Relaxed structures from a DFT study of P on Ga's site at the Ga core of the 30° Shockley partial in GaAs (F-43m)

They can include metastable forms and reference structures, such as a clean host or a free molecule. Learned potentials proposed many of the starting structures, and made any amorphous part.

The defect in the dipole's cell (As288Ga287P, charge -2), relaxed in r2SCAN:
576
Lattice="21.4436 -19.6645 0.9696 20.3312 19.6645 -0.8532 0 0 16.0337" pbc="T T T"
As 12.489 9.41 -0.347
Ga 28.729 10.215 -0.299
As 17.192 6.132 -0.175
Ga 26.455 6.936 -0.2
As 19.486 9.395 -0.16
As 26.427 9.385 -0.211
Ga 14.819 10.228 -0.233
Ga 21.804 10.209 -0.155
As 14.839 12.696 -0.215
Ga 24.12 13.481 -0.151
As 21.91 2.848 -0.055
Ga 17.256 3.677 -0.108
Ga 24.213 3.665 -0.078
As 24.149 6.119 -0.143
Ga 19.512 6.941 -0.142
As 21.806 12.663 -0.124
Ga 17.174 13.494 -0.138
As 24.144 15.932 -0.074
As 17.232 15.951 -0.062
Ga 15.208 0.402 0.048
Ga 19.566 16.778 -0.031
As 12.963 -0.466 0.127
As 26.518 -0.454 0.12
Ga 22.031 0.395 0.064
Ga 12.986 -2.929 0.271
Ga 26.815 -2.887 0.272
As 29.285 -6.937 0.425
Ga 10.735 -6.31 0.444
As 31.615 -3.581 0.435
Ga 31.61 -6.057 0.524
As 10.755 -3.905 0.461
As 8.397 -7.018 0.59
Ga 6.115 -2.898 0.733
Ga 33.971 -2.807 0.855
As 6.162 -0.434 0.936
Ga 3.921 0.426 0.978
As 41.167 -0.42 1.074
Ga 38.884 0.416 1.122
As 4.23 2.875 1.215
As 34.123 -0.361 1.25
Ga 6.604 3.655 1.317
As 6.646 6.123 1.396
Ga 34.471 3.753 1.487
As 34.52 6.189 1.517
As 32.183 2.954 1.647
Ga 8.988 6.92 1.576
Ga 29.919 6.933 1.62
Ga 11.324 10.254 1.634
As 11.431 2.793 1.7
As 13.688 6.127 1.732
As 29.902 9.383 1.661
As 9.588 -0.641 1.827
Ga 13.742 3.663 1.81
As 27.617 6.119 1.792
Ga 16.012 6.948 1.812
As 15.994 9.409 1.785
As 22.962 9.39 1.845
Ga 18.32 10.216 1.84
Ga 25.273 10.206 1.802
As 25.269 12.654 1.833
As 25.368 2.85 1.94
As 18.436 2.857 1.921
Ga 20.744 3.671 1.937
Ga 27.672 3.664 1.862
As 20.68 6.124 1.871
Ga 22.992 6.938 1.861
As 18.332 12.673 1.868
Ga 20.654 13.488 1.888
As 29.971 -0.419 2.043
As 20.697 15.943 1.963
Ga 23.016 16.775 1.951
As 16.323 -0.424 2.084
As 23.156 -0.429 2.108
Ga 11.784 0.369 2.083
Ga 18.601 0.406 2.068
Ga 25.435 0.398 2.107
As 18.729 -16.787 2.189
Ga 21.047 -15.958 2.168
As 21.108 -13.502 2.245
As 21.027 -3.693 2.206
Ga 16.417 -2.879 2.204
Ga 23.335 -2.88 2.22
Ga 16.496 -12.671 2.295
Ga 23.432 -12.688 2.268
As 16.497 -10.224 2.322
As 23.448 -10.231 2.296
Ga 18.807 -9.409 2.286
As 18.781 -6.959 2.272
As 25.759 -6.967 2.327
Ga 14.165 -6.175 2.325
Ga 21.091 -6.145 2.266
As 14.134 -3.725 2.276
As 28.033 -3.687 2.316
Ga 11.886 -9.485 2.424
Ga 25.776 -9.424 2.355
As 11.885 -7.057 2.439
Ga 28.083 -6.139 2.402
Ga 9.585 -3.036 2.423
Ga 30.354 -2.819 2.371
Ga 32.123 0.625 2.382
As 30.448 -10.263 2.501
As 32.784 -6.933 2.556
Ga 7.245 -6.192 2.614
As 7.259 -3.753 2.685
Ga 35.124 -6.145 2.758
As 35.178 -3.686 2.833
Ga 37.534 -2.887 2.926
Ga 7.5 0.342 2.904
As 2.78 -0.425 2.951
Ga 0.514 0.421 3.002
As 37.77 -0.431 3.123
Ga 35.489 0.373 3.207
As 7.818 2.788 3.307
As 35.615 2.859 3.429
Ga 33.374 6.996 3.544
Ga 10.19 3.566 3.645
As 10.168 6.062 3.607
Ga 31.067 3.838 3.657
As 31.049 6.251 3.654
Ga 12.491 6.93 3.712
As 12.492 9.408 3.663
Ga 28.742 10.211 3.689
As 17.192 6.134 3.834
Ga 26.465 6.946 3.802
As 19.488 9.398 3.847
As 26.434 9.395 3.793
Ga 14.823 10.223 3.781
As 14.843 12.686 3.804
As 14.941 2.853 3.853
As 28.83 2.854 3.863
Ga 17.253 3.677 3.904
Ga 24.211 3.672 3.934
As 24.157 6.125 3.866
Ga 19.511 6.943 3.867
Ga 21.806 10.213 3.852
As 21.812 12.666 3.88
Ga 17.176 13.491 3.878
Ga 24.127 13.489 3.852
As 24.167 15.939 3.92
As 21.909 2.854 3.959
As 17.232 15.947 3.96
Ga 19.563 16.776 3.986
As 12.863 -0.441 4.134
As 19.74 -0.417 4.1
As 26.616 -0.422 4.12
Ga 15.132 0.401 4.053
Ga 22.026 0.401 4.101
Ga 28.906 0.375 4.075
As 22.188 -16.784 4.163
Ga 17.578 -15.958 4.208
Ga 24.528 -15.96 4.194
As 17.569 -3.689 4.222
As 24.522 -3.694 4.246
Ga 19.866 -2.869 4.201
As 17.641 -13.502 4.282
As 24.591 -13.502 4.274
Ga 19.954 -12.682 4.258
As 19.965 -10.226 4.288
Ga 15.344 -9.408 4.338
Ga 22.283 -9.412 4.296
As 15.322 -6.963 4.332
As 22.262 -6.958 4.28
Ga 17.623 -6.14 4.278
Ga 24.582 -6.147 4.314
Ga 12.954 -2.898 4.26
Ga 26.839 -2.868 4.287
Ga 26.933 -12.708 4.362
As 13.044 -10.237 4.425
As 26.955 -10.239 4.372
As 29.294 -6.937 4.431
Ga 10.716 -6.213 4.43
As 10.696 -3.785 4.442
As 31.649 -3.584 4.437
Ga 29.287 -9.412 4.48
Ga 31.624 -6.067 4.526
As 8.403 -7.011 4.585
Ga 6.145 -2.875 4.726
Ga 34.033 -2.847 4.849
As 6.27 -0.425 4.9
Ga 4.005 0.406 4.931
Ga 32.245 0.634 4.867
As 41.157 -0.423 5.114
As 34.384 -0.428 5.245
Ga 38.879 0.418 5.167
As 4.252 2.862 5.21
Ga 6.633 3.615 5.316
As 6.659 6.099 5.395
Ga 34.513 3.763 5.451
As 34.539 6.2 5.521
As 32.233 2.977 5.596
Ga 8.995 6.915 5.576
Ga 11.326 10.256 5.642
As 9.44 -0.584 5.681
As 11.422 2.78 5.718
As 13.685 6.126 5.743
Ga 29.897 7.021 5.682
As 29.89 9.452 5.696
Ga 13.724 3.659 5.821
Ga 27.666 3.686 5.848
As 27.617 6.142 5.805
Ga 16.009 6.946 5.822
As 15.997 9.406 5.798
Ga 18.323 10.213 5.849
Ga 25.277 10.211 5.81
As 25.272 12.659 5.839
As 18.433 2.862 5.933
As 25.373 2.856 5.946
Ga 20.743 3.675 5.95
As 20.681 6.129 5.881
Ga 22.994 6.942 5.869
As 22.965 9.394 5.853
As 18.341 12.669 5.877
Ga 20.663 13.489 5.894
Ga 23.039 16.778 5.948
As 30.259 -0.34 6.037
As 20.717 15.942 5.967
As 16.284 -0.413 6.086
As 23.201 -0.418 6.12
Ga 11.608 0.325 6.112
Ga 18.57 0.41 6.08
Ga 25.498 0.403 6.116
As 18.725 -16.783 6.192
Ga 21.045 -15.954 6.176
As 21.037 -3.683 6.22
Ga 16.394 -2.866 6.212
Ga 23.348 -2.87 6.232
As 21.111 -13.498 6.253
Ga 16.509 -12.657 6.301
Ga 23.435 -12.68 6.277
As 16.505 -10.21 6.335
As 23.456 -10.222 6.303
Ga 18.814 -9.398 6.297
As 18.786 -6.948 6.286
As 25.778 -6.949 6.332
Ga 14.152 -6.141 6.334
Ga 21.098 -6.135 6.278
As 14.105 -3.694 6.279
As 28.075 -3.655 6.321
Ga 11.876 -9.424 6.435
Ga 25.785 -9.41 6.359
As 11.862 -6.991 6.435
Ga 28.105 -6.118 6.407
Ga 9.541 -2.87 6.446
Ga 30.401 -2.777 6.36
As 30.451 -10.265 6.508
As 32.786 -6.93 6.569
Ga 7.247 -6.18 6.615
As 7.259 -3.746 6.691
Ga 35.128 -6.15 6.777
As 35.181 -3.69 6.865
Ga 37.532 -2.879 6.945
As 2.852 -0.423 6.926
Ga 7.614 0.315 6.992
Ga 0.587 0.42 6.988
As 37.743 -0.418 7.17
Ga 35.467 0.458 7.264
As 7.813 2.791 7.339
As 35.621 2.914 7.436
Ga 33.376 7.011 7.541
Ga 10.173 3.581 7.644
Ga 31.071 3.765 7.603
As 10.169 6.074 7.617
As 31.07 6.207 7.647
Ga 12.49 6.938 7.72
As 12.493 9.417 7.675
Ga 28.729 10.248 7.716
As 17.19 6.135 7.843
Ga 26.461 6.947 7.819
As 26.432 9.398 7.806
Ga 14.825 10.225 7.793
As 14.849 12.688 7.82
As 14.931 2.855 7.862
As 28.82 2.89 7.861
Ga 17.241 3.679 7.913
Ga 24.221 3.673 7.946
As 24.155 6.127 7.877
Ga 19.509 6.945 7.876
As 19.489 9.4 7.858
Ga 21.807 10.215 7.861
As 21.814 12.669 7.891
Ga 17.185 13.489 7.883
Ga 24.129 13.492 7.859
As 24.165 15.943 7.933
Ga 29.055 0.449 8.035
As 21.916 2.855 7.968
As 17.251 15.944 7.962
Ga 19.587 16.775 7.991
As 12.825 -0.426 8.139
As 19.731 -0.41 8.106
As 26.741 -0.399 8.105
Ga 15.094 0.401 8.062
Ga 22.036 0.402 8.105
As 22.21 -16.782 8.158
Ga 24.545 -15.96 8.184
Ga 17.6 -15.947 8.217
As 17.554 -3.677 8.229
Ga 19.858 -2.862 8.207
As 17.653 -13.491 8.289
As 24.601 -13.501 8.275
Ga 19.966 -12.675 8.266
As 19.977 -10.219 8.295
Ga 15.339 -9.394 8.345
Ga 22.294 -9.403 8.304
As 15.309 -6.946 8.339
As 22.277 -6.948 8.286
Ga 17.615 -6.129 8.286
Ga 24.599 -6.133 8.32
As 24.549 -3.677 8.251
Ga 12.928 -2.875 8.277
Ga 26.872 -2.85 8.293
Ga 26.942 -12.707 8.353
As 13.032 -10.21 8.431
As 26.96 -10.235 8.373
As 29.296 -6.929 8.44
Ga 10.701 -6.165 8.442
As 10.664 -3.74 8.443
Ga 29.29 -9.408 8.484
Ga 31.623 -6.058 8.537
As 31.64 -3.573 8.45
As 8.396 -6.984 8.601
Ga 6.144 -2.879 8.733
Ga 34.006 -2.827 8.86
As 6.261 -0.422 8.924
Ga 4 0.413 8.948
As 41.244 -0.428 9.105
Ga 38.977 0.418 9.139
As 34.266 -0.376 9.228
As 4.246 2.871 9.218
Ga 6.618 3.652 9.309
As 6.653 6.126 9.403
Ga 34.524 3.786 9.47
As 34.547 6.217 9.52
As 32.21 3.076 9.606
Ga 8.993 6.926 9.582
As 11.414 2.792 9.722
Ga 29.911 7.001 9.673
As 29.894 9.44 9.697
Ga 11.325 10.269 9.653
As 9.429 -0.557 9.796
Ga 13.716 3.663 9.827
As 13.684 6.129 9.751
As 27.626 6.136 9.816
Ga 16.008 6.947 9.832
As 15.997 9.408 9.81
Ga 25.273 10.211 9.82
As 25.268 12.659 9.849
As 18.423 2.858 9.938
Ga 27.69 3.678 9.896
As 20.676 6.125 9.888
Ga 22.989 6.94 9.879
As 22.962 9.392 9.862
Ga 18.323 10.218 9.859
As 18.341 12.676 9.891
Ga 20.665 13.493 9.907
As 25.392 2.856 9.954
Ga 20.735 3.671 9.953
As 20.719 15.949 9.988
Ga 23.045 16.782 9.965
As 16.235 -0.411 10.108
As 23.248 -0.413 10.105
As 30.149 -0.348 10.12
Ga 11.6 0.344 10.131
Ga 18.537 0.405 10.086
Ga 25.564 0.403 10.104
As 18.762 -16.783 10.187
Ga 21.073 -15.954 10.175
As 21.045 -3.679 10.216
Ga 16.376 -2.861 10.224
Ga 23.359 -2.865 10.232
Ga 32.329 0.752 10.206
As 21.124 -13.497 10.259
Ga 23.446 -12.68 10.281
Ga 16.52 -12.649 10.305
As 16.511 -10.204 10.333
As 23.462 -10.221 10.311
Ga 18.821 -9.394 10.3
As 18.793 -6.944 10.285
As 25.78 -6.947 10.34
Ga 14.139 -6.133 10.347
Ga 21.104 -6.131 10.28
As 14.082 -3.684 10.294
As 28.072 -3.65 10.339
Ga 11.866 -9.397 10.449
Ga 25.789 -9.408 10.364
Ga 28.105 -6.112 10.419
Ga 30.401 -2.785 10.394
As 30.452 -10.255 10.518
As 11.836 -6.949 10.46
Ga 9.525 -2.854 10.466
As 32.782 -6.912 10.585
Ga 7.241 -6.183 10.631
As 7.257 -3.751 10.7
Ga 35.125 -6.132 10.783
As 35.174 -3.666 10.87
Ga 37.547 -2.895 10.944
As 2.872 -0.418 10.968
Ga 0.584 0.417 11.035
Ga 7.564 0.376 10.963
As 37.863 -0.447 11.124
Ga 35.62 0.404 11.16
As 7.783 2.829 11.339
As 35.674 2.873 11.401
Ga 33.386 7.006 11.54
Ga 10.154 3.584 11.637
Ga 31.066 3.84 11.632
As 10.164 6.076 11.627
As 31.065 6.252 11.678
Ga 12.488 6.934 11.727
As 12.491 9.414 11.682
Ga 28.739 10.221 11.729
Ga 26.462 6.949 11.824
As 26.432 9.398 11.814
Ga 14.821 10.229 11.8
As 14.841 12.697 11.826
As 14.92 2.848 11.87
As 28.849 2.849 11.895
Ga 17.239 3.669 11.922
Ga 24.215 3.67 11.946
As 17.185 6.127 11.852
As 24.156 6.124 11.88
Ga 19.506 6.939 11.885
As 19.487 9.396 11.866
Ga 21.805 10.212 11.87
As 21.816 12.668 11.901
Ga 17.177 13.494 11.898
Ga 24.132 13.49 11.872
As 24.175 15.945 11.949
As 21.912 2.852 11.965
As 17.233 15.951 11.986
Ga 19.568 16.778 12.004
As 19.747 -0.417 12.079
As 26.718 -0.4 12.146
Ga 15.043 0.396 12.107
Ga 22.043 0.399 12.075
As 22.202 -16.783 12.179
Ga 24.539 -15.962 12.196
Ga 17.628 -15.946 12.203
As 17.564 -3.687 12.222
Ga 19.864 -2.868 12.204
As 12.735 -0.435 12.205
Ga 29.056 0.371 12.232
As 17.661 -13.492 12.29
As 24.598 -13.502 12.288
Ga 19.972 -12.675 12.27
As 19.976 -10.22 12.3
Ga 15.347 -9.402 12.346
Ga 22.293 -9.406 12.31
As 15.319 -6.957 12.333
As 22.272 -6.952 12.292
Ga 17.622 -6.137 12.285
Ga 24.593 -6.139 12.329
As 24.539 -3.684 12.256
Ga 12.921 -2.88 12.309
Ga 26.856 -2.85 12.312
Ga 26.935 -12.693 12.361
As 13.043 -10.223 12.419
As 26.957 -10.227 12.383
Ga 29.288 -9.401 12.494
As 29.293 -6.923 12.453
Ga 10.674 -6.131 12.487
As 10.625 -3.672 12.503
As 31.594 -3.541 12.501
As 8.389 -7 12.616
Ga 31.614 -6.034 12.554
P 32.438 0.718 12.596
Ga 6.165 -2.904 12.747
Ga 33.962 -2.801 12.852
As 6.35 -0.441 12.931
Ga 4.061 0.414 12.982
As 41.17 -0.42 13.134
As 34.404 -0.325 13.15
Ga 38.884 0.423 13.198
As 4.25 2.875 13.232
Ga 6.604 3.683 13.317
Ga 34.595 3.754 13.427
As 6.648 6.145 13.412
As 32.333 2.882 13.483
As 34.544 6.187 13.517
Ga 8.991 6.931 13.592
As 11.379 2.776 13.739
Ga 29.906 6.977 13.718
As 29.895 9.416 13.72
Ga 11.324 10.266 13.658
Ga 13.712 3.64 13.839
As 13.673 6.111 13.761
As 27.613 6.132 13.822
Ga 16.001 6.936 13.839
As 15.992 9.399 13.813
Ga 25.27 10.201 13.831
As 18.435 2.855 13.942
Ga 27.667 3.677 13.88
As 20.679 6.123 13.895
Ga 22.991 6.935 13.884
As 22.96 9.387 13.87
Ga 18.32 10.209 13.866
As 25.26 12.648 13.864
As 18.338 12.667 13.895
Ga 20.661 13.487 13.913
As 25.368 2.849 13.955
Ga 20.744 3.668 13.958
As 20.713 15.943 13.989
Ga 23.034 16.779 13.971
As 16.305 -0.426 14.076
As 23.182 -0.428 14.102
Ga 18.59 0.403 14.068
Ga 25.471 0.392 14.09
As 18.728 -16.779 14.213
Ga 21.051 -15.958 14.194
As 21.033 -3.691 14.223
Ga 16.404 -2.878 14.222
Ga 23.343 -2.879 14.236
As 21.112 -13.502 14.271
Ga 16.517 -12.666 14.308
Ga 23.436 -12.685 14.291
As 16.505 -10.221 14.339
As 23.452 -10.229 14.32
Ga 18.815 -9.406 14.307
As 18.785 -6.956 14.292
Ga 14.159 -6.166 14.347
Ga 21.096 -6.142 14.287
As 14.117 -3.718 14.285
As 28.053 -3.665 14.346
As 30.299 -0.256 14.289
Ga 11.614 0.36 14.272
Ga 11.877 -9.452 14.438
Ga 25.778 -9.417 14.376
As 11.866 -7.018 14.429
As 25.766 -6.96 14.351
Ga 28.088 -6.119 14.43
Ga 30.334 -2.678 14.435
As 30.45 -10.253 14.526
As 32.777 -6.917 14.587
Ga 7.236 -6.211 14.647
Ga 9.533 -3.006 14.627
As 7.23 -3.776 14.737
Ga 35.111 -6.115 14.783
As 35.146 -3.641 14.869
Ga 37.506 -2.867 14.958
As 2.851 -0.419 14.952
Ga 0.574 0.419 15.015
Ga 7.347 0.409 15.029
As 37.645 -0.401 15.165
As 9.525 -0.626 15.302
Ga 35.351 0.498 15.328
As 7.76 2.839 15.341
As 35.603 2.936 15.475
Ga 33.359 6.941 15.548
Ga 31.055 3.528 15.626
As 31.08 6.039 15.633
As 10.156 6.075 15.637
Ga 10.154 3.586 15.668
Ga 12.486 6.931 15.737
As 14.946 2.846 15.876
As 28.754 2.788 15.882
Ga 28.789 0.301 16.035
As 19.739 -0.422 16.1
As 22.197 -16.784 16.187
Ga 24.533 -15.961 16.21
Ga 17.596 -15.95 16.242
As 17.566 -3.698 16.234
Ga 19.864 -2.874 16.216
As 17.641 -13.497 16.308
As 24.593 -13.503 16.296
Ga 19.956 -12.683 16.283
As 19.964 -10.23 16.312
Ga 22.282 -9.419 16.32
As 15.316 -6.983 16.345
As 22.255 -6.967 16.303
Ga 17.618 -6.151 16.296
Ga 24.573 -6.161 16.338
As 24.504 -3.712 16.269
Ga 26.93 -12.701 16.381
As 13.029 -10.274 16.425
As 26.952 -10.235 16.396
Ga 15.334 -9.434 16.356
Ga 29.283 -9.41 16.505
